Within r2SCAN, a silicon dangling bond with C_2O back-bonds near the interface of a SiO$_{2}$ layer on 3C-SiC(001) (0.7 Å into the 3C-SiC from interface 1, total charge 0, reaction: Si• + H2 → Si-H + H) (remark: one path at one site in one model; the end is hardly a minimum; the same calculation in HSE06 missed its lab check) is found to have an energy of the transition state relative to the final state of 0.02 eV and a reaction energy, ΔE of 0.67 eV.
Sc on the Sn site ($\mathrm{Sc_{Sn}}$) in tetragonal rutile tin(IV) oxide (net spin 1 μB at charge 0 and 0 μB at charge -1) was studied in r2SCAN (remark: depends on the cell's size; such values missed their lab check), where its E(q = 0, R$_{eq}$ of q = -1) − E(q = 0, R$_{eq}$ of q = 0) equals 0.29 eV, its S (q = 0, from the q = -1 geometry) equals 4.0, its ħΩ (charge 0, 0/-1 configuration coordinate) equals 27 meV, its E(q = -1, R$_{eq}$ of q = 0) − E(q = -1, R$_{eq}$ of q = -1) equals 0.30 eV, its S (q = -1, from the q = 0 geometry) equals 4.1 and its ħΩ (charge -1, 0/-1 configuration coordinate) equals 35 meV.
Within r2SCAN, a hydroxyl's O at interstitial H (charge -1; with two electrons trapped on metals) in amorphous In-Ga-Zn oxide (In:Ga:Zn = 2:1:2) (remark: such values missed their lab check; a learned potential made the glass; most sites may ionize in a larger cell; some sites aren't minima in HSE06; most sites include a lasting rearrangement of the glass; most sites are probably less stable than at charge +1) is found to have a mean magnitude of the ¹⁷O quadrupolar coupling constant C_Q over the 7 sites coordinated by 2 In and 1 Zn of 4.97 MHz and a mean magnitude of the ¹⁷O quadrupolar coupling constant C_Q over the 6 sites coordinated by 1 In and 2 Zn of 5.85 MHz.
Within PBEsol, the band of the antisymmetric Al-Cl stretch of Cl bonded to Al (mixed with the Al-O stretch of OH bonded to Al and Si; one mode per cell) at the reacting site after the step O-SiMe3* + AlCl3 → O-AlCl2* + SiMe3Cl (earlier: SiMe3(NMe2) binds at O-H and loses NMe2 as HNMe2) on α-cristobalite SiO$_{2}$(101) surface with 4.9 single silanol groups per nm² (1.6 nm² cell) (remark: not checked against measurements; the product may have lower forms; less sure, as it couples to atoms that were held; rough, from few k-points) is found to have an absolute IR intensity A per cell (E ∥ surface, both directions summed) of 130 km/mol.
the reaction Ru(cymene)(chd)* + O* → Ru(chd)* + cyclo[C(CH(CH3)2)CH(O)CHC(CH3)CHCH]* on Ru(0001) precovered with 5.0 O per nm² (1.59 nm² cell, chd: 1,3-cyclohexadiene, cymene: p-cymene) was studied in harmonic transition-state theory on RPBE//rev-vdW-DF2 (remark: only an estimate, as no saddle converged; may be too fast, as any rise to the separated fragments isn't counted), where its log10 of the forward rate constant in s⁻¹ at 200 °C, per site at unit coverages equals -10.2, its log10 of the forward rate constant in s⁻¹ at 300 °C, per site at unit coverages equals -6.3 and its log10 of the forward rate constant in s⁻¹ at 400 °C, per site at unit coverages equals -3.5.
AlN, layered hexagonal, buckling suppressed by constraint, cation-site dopants Ca (8.33%) and Ti (8.33%) (clamped to the wurtzite phase's (0001) plane at -3% biaxial strain, one quasi-random Al40Ca4Ti4N48 cell) was studied in r²SCAN+rVV10, where its mean atomic charge of Al from Bader analysis equals 2.51 e, its mean atomic charge of Ca from Bader analysis equals 1.34 e, its mean atomic charge of Ti from Bader analysis equals 2.05 e and its mean atomic charge of N from Bader analysis equals -2.38 e.
An N atom (in C4H12N2Sb; bonded to 2 C and Sb; one of 2 alike) of the adsorbed product of the step Si-H* + Sb(NMe2)3 → Si-Sb(NMe2)2* + HNMe2 on Si(100)-(2×1), with one H on each dimer atom (coverage 0.85 per nm²) was studied in PBEsol ΔSCF on r²SCAN+rVV10 geometries (remark: its lab check passed, but had no case like this; the product may have lower forms; less sure, as electrons probably drifted into a level that the hole pulls down), where its N 1s BE (vs. E$_{vac}$ of the adsorbate-free surface, one-point calibration to experiment) equals 402.61 eV.
Within rev-vdW-DF2, a freestanding 2H-phase WSe$_{2}$ monolayer with one W atom replaced by Ti under 2% in-plane biaxial compression (remark: not checked against measurements) is found to have a neutral-state formation energy with hcp titanium and body-centred cubic tungsten as the reference phases of -0.54 eV.
Within rev-vdW-DF2, CH$_{3}$CHCH on the Al/Cu-terminated (101) facet of the θ phase of CuAl$_{2}$ (remark: this method missed its lab check) is found to have a formation energy (reference species: CH$_{4}$(g), H$_{2}$(g)) of 2.45 eV.
A N–H defect pair ($\mathrm{N_{O}}$–$\mathrm{H_{i}}$) in theta-aluminum(III) oxide (charge +1, spin 1/2, on the O site with 3 Al at a mean 1.79 Å, about C1 symmetry, nucleus: H with 1 O at 1.07 Å, part of the defect, 3.15 Å from the atom with the most spin) was studied in DD-PBE0 on HSE06 geometries (remark: this charge is never the stable one), where its isotropic ¹H HFCC a$_{iso}$ equals 0.10 MHz, its ¹H anisotropic hyperfine constant b (A∥ = a + 2b) equals 2.21 MHz and its atomic spin population (Voronoi partitioning) equals 0.000 electrons.
Within optB88-vdW//rev-vdW-DF2, the reaction Ir(EtCp)(chd)* + O* → Ir(chd)* + cyclo[C(CH2CH3)(O)CHCHCHCH]* on Ir(100) (chd: 1,3-cyclohexadiene) (remark: the same calculation in rev-vdW-DF2 missed its lab check; an adsorbed state has a lower form, perhaps behind a barrier; DFT didn't follow the whole path) is found to have an energy barrier measured from the isolated adsorbed reactants of 0.45 eV.
An O atom (bonded to 1 In and 2 Ga; 2.96 Å from the defect) at an O vacancy holding one H (charge +1; as H on metal; the missing O was bonded to 3 Ga; nearest metals Ga at 1.9 Å, Ga at 2.1 Å, Ga at 2.4 Å, Ga at 3.4 Å and Ga at 3.6 Å) in amorphous In-Ga oxide (In:Ga = 1:5) was studied in r2SCAN (remark: such values missed their lab check; a learned potential made the glass; includes a lasting rearrangement of the glass), where its ¹⁷O quadrupolar coupling constant C_Q equals 4.23 MHz and its electric field gradient asymmetry parameter equals 0.15.
Within RPBE//rev-vdW-DF2, SiCl$_{4}$ adsorbed on Co/Si-terminated CoSi(100) precovered with 0.6 iPr-dad per nm² (1.56 nm² cell, iPr-dad: 1,4-diisopropyl-1,4-diazabutadiene) (remark: the same calculation in rev-vdW-DF2 missed its lab check on clean surfaces) is found to have an adsorption energy E$_{ads}$ (negative = bound) of 0.46 eV.
Within HSE06, Hf on Al's site next to Li on Al's site in wurtzite AlN (space group P63mc) (charge +1, spin 1, about Cs symmetry, nucleus: N with 4 Al at 1.87 to 1.90 Å, 2.91 Å from the atom with the most spin, mean of 2 alike) is found to have a ¹⁴N Fermi contact hyperfine constant of 1.63 MHz, a dipolar hyperfine coupling T of ¹⁴N (A∥ = A$_{iso}$ + 2T) of 1.36 MHz, a C$_{Q}$(¹⁴N) of 0.17 MHz, an asymmetry parameter η of 0.37, an atomic spin population (Voronoi partitioning) of 0.046 electrons and a s contribution to the site's PAW-sphere spin magnetisation of 0.002 electrons.
Within r2SCAN, wurtzite GaN alloyed with Sr and Ge at 4.17% and 4.17% of the cation sites, respectively (stress-free, one quasi-random Ga44Sr2Ge2N48 cell, single domain) (remark: not checked against measurements) is found to have an e33 piezoelectric coefficient of 0.71 C/m2, an e31 piezoelectric coefficient of -0.37 C/m2, an e15 piezoelectric coefficient of -0.30 C/m2 and an effective piezoelectric stress coefficient e$_{31}$,f of a clamped film of -0.56 C/m2.
the surface reaction CH$_{3}$CH$_{2}$I_ads → CH$_{2}$CH$_{2}$I_ads + H_ads on single-crystal Pt(111) was studied in RPBE//rev-vdW-DF2 (remark: not checked against measurements), where its ΔE of reaction with adsorbates at infinite separation equals 0.30 eV.
A Zn atom (bonded to 5 O; 3.61 Å from the defect) at an O vacancy holding one H (charge +1; as H on metal; the missing O was bonded to 1 Ga and 3 Zn; nearest metals Zn at 1.8 Å, Zn at 1.9 Å, Zn at 2.8 Å, Ga at 3.0 Å and Zn at 3.2 Å) in Ga-Zn-O in the amorphous phase (Ga:Zn at. ratio 1:2) was studied in HSE06 on r²SCAN geometries (remark: such values missed their lab check; a learned potential made the glass; includes a lasting rearrangement of the glass), where its ⁶⁷Zn quadrupolar coupling constant C_Q equals 14.6 MHz.
Within r2SCAN, a substitutional Au impurity ($\mathrm{Au_{C}}$) in cubic diamond (carbon) (net spin 1 μB at charge +2 and 2 μB at charge +1) (remark: the spin is unsure; such values missed their lab check) is found to have a ħΩ (charge +2, +2/+1 configuration coordinate) of 29 meV, an E(q = +1, R$_{eq}$ of q = +2) − E(q = +1, R$_{eq}$ of q = +1) of 0.15 eV, a S (q = +1, from the q = +2 geometry) of 5.0 and a ħΩ (charge +1, +2/+1 configuration coordinate) of 30 meV.
the reaction AlH3(N(CH3)3)* → AlH3* + N(CH3)3* on Al-terminated Al3Ti(110) precovered with 3.6 CH3CH(CH3)O per nm² (1.4 nm² cell) was studied in harmonic transition-state theory on r²SCAN+rVV10//rev-vdW-DF2 (remark: the same calculation in rev-vdW-DF2 missed its lab check on clean surfaces' barriers; the layer rearranges into a higher form than its reference, and a lower one may exist; the barrier may be far too high, as the top wasn't joined to the reactant; no saddle, as the path falls straight to the products; may be too fast, as any rise to the separated fragments isn't counted), where its log10 k$_{f}$(200 °C) in s⁻¹ equals 5.8, its log10 k$_{f}$(300 °C) in s⁻¹ equals 7.1, its log10 k$_{f}$(400 °C) in s⁻¹ equals 7.9 and its log10 of the reactive sticking coefficient at 300 °C, neglecting site blocking by the layer equals -3.2.
Within RPBE//rev-vdW-DF2, the bond-breaking step that turns adsorbed CH$_{2}$OH into adsorbed HCHO plus hydrogen adatom on Si/Ti-terminated Ti$_{5}$Si$_{3}$(0001) (remark: not checked against measurements; the program warned about an electronic state) is found to have a ΔE of reaction with adsorbates at infinite separation of -1.69 eV.
Within DD-r²SCAN, Sc on the Ge site ($\mathrm{Sc_{Ge}}$) in rutile germanium(IV) oxide (in its lowest form at each charge) (remark: the supercell may bias an open shell's anisotropy; not checked against measurements) is found to have a lowest principal elastic dipole moment at charge 0 (positive sign: defect expands the lattice) of 15.6 eV, an intermediate eigenvalue of the elastic dipole tensor in charge state 0 (positive for lattice expansion) of 16.2 eV and a largest principal value of the elastic dipole tensor in charge state 0 (positive for lattice expansion) of 21.8 eV.
An added O atom (bonded to 4 Ta at 2.02 to 2.12 Å; 3.4 Å into the electrode from the electrode's outer plane) at interstitial O (3.4 Å into the electrode from the electrode's outer plane) in a stack of monoclinic HfO2(001) between TaN(001) electrodes was studied in LAK ΔSCF on r²SCAN geometries (remark: atoms' shifts narrowly missed their lab check; one small model of the interface; the stack has a lower, rebuilt form; includes a wider rearrangement of the stack), where its O 1s BE (vs. E$_{F}$, calibrated to one measured line) equals 531.22 eV.
A surface O atom (bonded to 2 Zn, and to In of the adsorbate; 0.2 Å above the adsorbate-free surface's top heavy atom) beside the adsorbed product of the step O-InEt2* + H2O → O-InEt(OH)* + C2H6 (earlier: InEt3 binds at O-H and loses Et as C2H6) on hydroxylated wurtzite ZnO(0001), with 5.6 bridging OH per nm² (coverage 0.92 per nm²) was studied in r²SCAN on r²SCAN+rVV10 geometries (remark: the slab has an unscreened polarization field; the product may have lower forms), where its net Bader charge of the oxygen atom in the ground state equals -1.25 e and its net Bader charge of the core-ionized oxygen atom, core-hole charge included equals -0.79 e.
polar orthorhombic (Pca21) HfO2 with Ca on 6.25% of the cation sites and compensating vacancies on 3.12% of the O sites ((111) film at -2% biaxial strain, one quasi-random Hf30Ca2O62 cell, uniform polarization reversal through the tetragonal structure) was studied in LDA (remark: the same calculation in r2SCAN+rVV10 missed its lab check; the tetragonal structure is distorted; real films switch at far lower fields), where its intrinsic coercive field from the maximum slope of the switching path, forward equals 11.6 MV/cm and its intrinsic coercive field from max. dE/dP along the path, backward switching equals 12.9 MV/cm.